DFT results

TiHfNbC3 (P3m1), N substituting for C (next to 3 Hf and 3 Nb), 8.33% N
functional: DFT-PBEsol
density of states within about 0.4 eV of the Fermi energy: 0.257 states/eV per atom